compound, system, theory, remark, result
aqueous-phase oxidation of Ga(OH)₂(H₂O)-PH₂ (a model cluster for GaP) with H₂O₂ at the Ga-P bond, "2 further explicit waters, etchant at 1 mol/L, multistep oxidation", ωB97M-V/SMD//B3LYP-D4, "this method missed its lab check; probably too high, as this functional overestimates saddles with a long O-O bond; the metal has fewer neighbors than in many solids, so may react far more easily than its film; the metal may hold too few waters; ωB97M-V's barriers on metals are below measured ones", gas-phase electronic part of the Gibbs energy barrier at 25 °C 118.0 kJ/mol; continuum solvation part of the Gibbs energy barrier at 25 °C -4.1 kJ/mol; zero-point part of the Gibbs energy barrier at 25 °C -16.3 kJ/mol; thermal enthalpy part of the Gibbs energy barrier at 25 °C 1.6 kJ/mol; entropic (-TΔS) part of the Gibbs energy barrier at 25 °C -4.8 kJ/mol
hydrolytic cleavage of the silicon–oxygen bond of the SiO₂ model compound Si(OSiH₃)F₂-OSiH₃ by H₃O⁺ in aqueous acid, "6 further explicit waters, etchant at 1 mol/L, associative path", ωB97M-V/SMD//B3LYP-D4, "this method missed its lab check; probably too high, as the hydronium must stay beside the bond", gas-phase electronic part of the Gibbs energy barrier at 25 °C 3.0 kJ/mol; continuum solvation part of the Gibbs energy barrier at 25 °C -19.0 kJ/mol; zero-point part of the Gibbs energy barrier at 25 °C 6.6 kJ/mol; thermal enthalpy part of the Gibbs energy barrier at 25 °C -6.2 kJ/mol; entropic (-TΔS) part of the Gibbs energy barrier at 25 °C 71.6 kJ/mol
the aqueous cleavage of the Sn-O bond of Sn(OH)3-OSn(OH)3 (a cluster model of SnO2) by acetic acid, "3 further explicit waters, etchant at 1 mol/L, a path on which the metal first binds the new group", ωB97M-V/SMD//B3LYP-D4, "this method missed its lab check; the metal has fewer neighbors than in many solids, so may react far more easily than its film; the metal may hold too few waters; ωB97M-V's barriers on metals are below measured ones; forms with a further bridge, which can be much lower, were left out", gas-phase electronic part of the Gibbs energy barrier at 25 °C 44.1 kJ/mol; continuum solvation part of the Gibbs energy barrier at 25 °C 3.2 kJ/mol; zero-point part of the Gibbs energy barrier at 25 °C -3.5 kJ/mol; thermal enthalpy part of the Gibbs energy barrier at 25 °C -2.9 kJ/mol; entropic (-TΔS) part of the Gibbs energy barrier at 25 °C 6.9 kJ/mol
attack by the O atom of aqueous NH₂OH on MoO₃ (modeled by the MoO₂(OH)-OMoO₂OH cluster) with rupture of the Mo–O bond, "3 further explicit waters, etchant at 1 mol/L, a path on which the metal first binds the new group", ωB97M-V/SMD//B3LYP-D4, "this method missed its lab check; the metal has fewer neighbors than in many solids, so may react far more easily than its film; the metal may hold too few waters; ωB97M-V's barriers on metals are below measured ones; forms with a further bridge, which can be much lower, were left out", gas-phase electronic part of the Gibbs energy barrier at 25 °C -38.9 kJ/mol; continuum solvation part of the Gibbs energy barrier at 25 °C 83.2 kJ/mol; zero-point part of the Gibbs energy barrier at 25 °C -8.1 kJ/mol; thermal enthalpy part of the Gibbs energy barrier at 25 °C -0.4 kJ/mol; entropic (-TΔS) part of the Gibbs energy barrier at 25 °C -0.5 kJ/mol
aqueous cleavage of the Si-C bond of Si(OH)F2-CH2SiH3 (a cluster model of SiC or SiCO) by F⁻ with NH4⁺, "3 further explicit waters, etchant at 1 mol/L, its parts already together, associative path", ωB97M-V/SMD//B3LYP-D4, "this method missed its lab check; B3LYP-D4 and ωB97M-V disagree, so the saddle may be misplaced", gas-phase electronic part of the Gibbs energy barrier at 25 °C 81.8 kJ/mol; continuum solvation part of the Gibbs energy barrier at 25 °C -10.0 kJ/mol; zero-point part of the Gibbs energy barrier at 25 °C 3.3 kJ/mol; thermal enthalpy part of the Gibbs energy barrier at 25 °C -3.8 kJ/mol; entropic (-TΔS) part of the Gibbs energy barrier at 25 °C 64.3 kJ/mol
oxidation of the Si–Si bond in the silicon cluster model Si(OH)₃–SiF₃ by aqueous peracetic acid, "3 further explicit waters, etchant at 1 mol/L, multistep oxidation", ωB97M-V/SMD//B3LYP-D4, this method missed its lab check, gas-phase electronic part of the Gibbs energy barrier at 25 °C 0.8 kJ/mol; continuum solvation part of the Gibbs energy barrier at 25 °C -31.6 kJ/mol; zero-point part of the Gibbs energy barrier at 25 °C 4.3 kJ/mol; thermal enthalpy part of the Gibbs energy barrier at 25 °C -1.9 kJ/mol; entropic (-TΔS) part of the Gibbs energy barrier at 25 °C 60.0 kJ/mol
the aqueous cleavage of the Sc-N bond of Sc(OH)2(H2O)-NHSc(OH)2(H2O) (a cluster model of ScN) by HCl, "3 further explicit waters, etchant at 1 mol/L, its parts already together, a path on which the metal first binds the new group", ωB97M-V/SMD//B3LYP-D4, "this method missed its lab check; the metal has fewer neighbors than in many solids, so may react far more easily than its film; the metal may hold too few waters; ωB97M-V's barriers on metals are below measured ones; forms with a further bridge, which can be much lower, were left out", gas-phase electronic part of the Gibbs energy barrier at 25 °C 22.0 kJ/mol; continuum solvation part of the Gibbs energy barrier at 25 °C 24.2 kJ/mol; zero-point part of the Gibbs energy barrier at 25 °C 7.5 kJ/mol; thermal enthalpy part of the Gibbs energy barrier at 25 °C -11.5 kJ/mol; entropic (-TΔS) part of the Gibbs energy barrier at 25 °C 25.2 kJ/mol
breaking of the Ti-O bond by HCl(aq) in titanium silicate modeled as the cluster TiF₃-OSi(OH)₃, "3 further explicit waters, etchant at 1 mol/L, its parts already together, a path on which the metal first binds the new group", ωB97M-V/SMD//B3LYP-D4, "this method missed its lab check; rough, as its top isn't a saddle; the metal has fewer neighbors than in many solids, so may react far more easily than its film; the metal may hold too few waters; ωB97M-V's barriers on metals are below measured ones; forms with a further bridge, which can be much lower, were left out", gas-phase electronic part of the Gibbs energy barrier at 25 °C 83.3 kJ/mol; continuum solvation part of the Gibbs energy barrier at 25 °C -31.9 kJ/mol; zero-point part of the Gibbs energy barrier at 25 °C -5.3 kJ/mol; thermal enthalpy part of the Gibbs energy barrier at 25 °C 1.5 kJ/mol; entropic (-TΔS) part of the Gibbs energy barrier at 25 °C -4.5 kJ/mol
acidic hydrolysis of the SiC or SiCO cluster model SiF₃-CH₂CH₂SiH₃ at its Si–C bond by H₃O⁺ in the aqueous phase, "3 further explicit waters, etchant at 1 mol/L, associative path", ωB97M-V/SMD//B3LYP-D4, "this method missed its lab check; probably too high, as the hydronium must stay beside the bond", gas-phase electronic part of the Gibbs energy barrier at 25 °C 187.2 kJ/mol; continuum solvation part of the Gibbs energy barrier at 25 °C -71.5 kJ/mol; zero-point part of the Gibbs energy barrier at 25 °C 4.5 kJ/mol; thermal enthalpy part of the Gibbs energy barrier at 25 °C -7.0 kJ/mol; entropic (-TΔS) part of the Gibbs energy barrier at 25 °C 68.8 kJ/mol
Si–O bond-breaking step in the wet etching of SiO₂ (modeled by the Si(OSiH₃)(OH)F-OSiH₃ cluster) by aqueous HF with H₃PO₄, "3 further explicit waters, etchant at 1 mol/L, its parts already together, associative path", ωB97M-V/SMD//B3LYP-D4, this method missed its lab check, gas-phase electronic part of the Gibbs energy barrier at 25 °C -34.7 kJ/mol; continuum solvation part of the Gibbs energy barrier at 25 °C 15.2 kJ/mol; zero-point part of the Gibbs energy barrier at 25 °C 0.3 kJ/mol; thermal enthalpy part of the Gibbs energy barrier at 25 °C -0.6 kJ/mol; entropic (-TΔS) part of the Gibbs energy barrier at 25 °C 57.6 kJ/mol
the aqueous oxidation of the Si-Si bond of Si(OH)3-Si(SiH3)2GeH3 (a cluster model of SiGe) by H2O2, "3 further explicit waters, etchant at 1 mol/L, multistep oxidation", ωB97M-V/SMD//B3LYP-D4, this method missed its lab check, gas-phase electronic part of the Gibbs energy barrier at 25 °C -32.3 kJ/mol; continuum solvation part of the Gibbs energy barrier at 25 °C 71.1 kJ/mol; zero-point part of the Gibbs energy barrier at 25 °C 7.5 kJ/mol; thermal enthalpy part of the Gibbs energy barrier at 25 °C -5.6 kJ/mol; entropic (-TΔS) part of the Gibbs energy barrier at 25 °C 64.2 kJ/mol
H₃O⁺-assisted cleavage of the Si–O bond by H₃PO₄ in water for the Si(OSiH₃)₂F-OSiH₃ cluster model of SiO₂, "3 further explicit waters, etchant at 1 mol/L, its parts already together, associative path", ωB97M-V/SMD//B3LYP-D4, this method missed its lab check, gas-phase electronic part of the Gibbs energy barrier at 25 °C 4.2 kJ/mol; continuum solvation part of the Gibbs energy barrier at 25 °C -17.1 kJ/mol; zero-point part of the Gibbs energy barrier at 25 °C 15.4 kJ/mol; thermal enthalpy part of the Gibbs energy barrier at 25 °C -4.2 kJ/mol
wet-etch step in which aqueous F⁻ breaks the Si-O bond of the SiO₂ cluster model SiF₃-OSiH₃, "no further explicit waters, etchant at 1 mol/L, associative path", ωB97M-V/SMD//B3LYP-D4, "this method missed its lab check; rough, as its top isn't a saddle; with so few waters the barrier may be far off", gas-phase electronic part of the Gibbs energy barrier at 25 °C 196.5 kJ/mol; continuum solvation part of the Gibbs energy barrier at 25 °C -39.4 kJ/mol; zero-point part of the Gibbs energy barrier at 25 °C -6.3 kJ/mol; thermal enthalpy part of the Gibbs energy barrier at 25 °C 1.4 kJ/mol; entropic (-TΔS) part of the Gibbs energy barrier at 25 °C -4.6 kJ/mol
H₃O⁺-assisted cleavage of the In–O bond by HF in water for the In(OH)₂(H₂O)-OIn(OH)₂(H₂O) cluster model of In₂O₃, "3 further explicit waters, etchant at 1 mol/L, its parts already together, a path on which the metal first binds the new group", ωB97M-V/SMD//B3LYP-D4, "this method missed its lab check; a structure keeps a stray imaginary mode; the metal has fewer neighbors than in many solids, so may react far more easily than its film; the metal may hold too few waters; ωB97M-V's barriers on metals are below measured ones; forms with a further bridge, which can be much lower, were left out", gas-phase electronic part of the Gibbs energy barrier at 25 °C 97.6 kJ/mol; continuum solvation part of the Gibbs energy barrier at 25 °C -37.4 kJ/mol; zero-point part of the Gibbs energy barrier at 25 °C -10.2 kJ/mol; thermal enthalpy part of the Gibbs energy barrier at 25 °C -2.8 kJ/mol; entropic (-TΔS) part of the Gibbs energy barrier at 25 °C 3.9 kJ/mol
the aqueous cleavage of the Hf-O bond of HfF3-OHf(OH)3 (a cluster model of HfO2) by HF, "3 further explicit waters, etchant at 1 mol/L, a path on which the metal first binds the new group", ωB97M-V/SMD//B3LYP-D4, "this method missed its lab check; the metal has fewer neighbors than in many solids, so may react far more easily than its film; the metal may hold too few waters; ωB97M-V's barriers on metals are below measured ones; forms with a further bridge, which can be much lower, were left out", gas-phase electronic part of the Gibbs energy barrier at 25 °C 73.5 kJ/mol; continuum solvation part of the Gibbs energy barrier at 25 °C -5.9 kJ/mol; zero-point part of the Gibbs energy barrier at 25 °C -2.8 kJ/mol; thermal enthalpy part of the Gibbs energy barrier at 25 °C -1.3 kJ/mol; entropic (-TΔS) part of the Gibbs energy barrier at 25 °C 2.1 kJ/mol
"aqueous-phase rupture of the Si–Ge linkage in SiH(OH)₂-GeH₃, a cluster mimicking SiGe, by OH⁻ in the presence of N(CH₃)₄⁺", "3 further explicit waters, etchant at 1 mol/L, its parts already together, associative path", ωB97M-V/SMD//B3LYP-D4, this method missed its lab check; ωB97M-V's barriers for Ge and SiGe are far above those from measured etch rates, gas-phase electronic part of the Gibbs energy barrier at 25 °C 28.6 kJ/mol; continuum solvation part of the Gibbs energy barrier at 25 °C 26.5 kJ/mol; zero-point part of the Gibbs energy barrier at 25 °C -8.5 kJ/mol; thermal enthalpy part of the Gibbs energy barrier at 25 °C -1.3 kJ/mol; entropic (-TΔS) part of the Gibbs energy barrier at 25 °C -0.5 kJ/mol